Calculated properties

With SevenNet-l3i5+D3(BJ) (machine-learned potential), we obtain for NdYLu2O6 in R32 (remark: without LO-TO splitting) a maximum zone-center phonon frequency (no LO-TO splitting) of 663 cm-1.

With DFT-LDA, we obtain for MoCrS4 in P-6m2, #187 (remark: without LO-TO splitting) a maximum zone-center phonon frequency (no LO-TO splitting) of 510 cm-1.

Calculations on Sc2ZrSiO7 in Cm, #8 with SevenNet-l3i5 (machine-learned potential) (remark: without LO-TO splitting) yield a maximum zone-center phonon frequency (no LO-TO splitting) of 990 cm-1.

Calculations on In4Ga4P5As3 in P1 with PET-MAD-S 1.6 (machine-learned potential) (remark: without LO-TO splitting) yield a maximum zone-center phonon frequency (no LO-TO splitting) of 344 cm-1.

With PET-OMat-S (machine-learned potential), we obtain for rock-salt HfC in Fm-3m (remark: without LO-TO splitting) a maximum zone-center phonon frequency (no LO-TO splitting) of 368 cm-1.

With DFT (PBEsol), we obtain for a sheet of CuSnO2 (remark: without LO-TO splitting) a maximum zone-center phonon frequency (no LO-TO splitting) of 580 cm-1.

Calculations on Hg2MgSTe2 in Imm2, #44 with MACE-MPA-0 (machine-learned potential) (remark: without LO-TO splitting) yield a maximum zone-center phonon frequency (no LO-TO splitting) of 269 cm-1.

Calculations on In2GaP3 in Imm2, #44 with DFT-LDA (remark: without LO-TO splitting) yield a maximum zone-center phonon frequency (no LO-TO splitting) of 372 cm-1.